DFT results

* WAlGe [Fdd2], (111) surface plane: DFT-r2SCAN surface energy σ 1.92 J/m2